crystal	system	theory	remark	valence band edge referenced to the upper vacuum level [eV]	conduction band minimum relative to the top vacuum level [eV]
antiparallel heterostructure with CdI2-type ZnBr2 as the upper layer and ZrSe2 as the lower layer, AbC BaC stacked	stacking listed bottom to top, anions in uppercase, layers strained to a common in-plane lattice constant	optB86b-vdW	not checked against measurements	-5.608	-5.254